Calculated properties

FeNiP4 [P2/m]
functional: LDA
remark: doubtful: it includes the strain energy of another functional's geometry
formation energy per atom: -0.55 eV per atom

In3Ga2AlAs3N3 [P3m1]
functional: PBEsol
formation energy per atom: -0.06 eV per atom

VS₂ [P-3m1], ultrathin sheet, 1 ML
functional: SevenNet-l3i5 (machine-learned potential)
remark: doubtful: it includes the strain energy of another functional's geometry
formation energy per atom: -0.85 eV per atom

FePd₂Ni₄ [C2/m]
functional: PET-OMat-S (machine-learned potential)
formation energy per atom: 0.01 eV per atom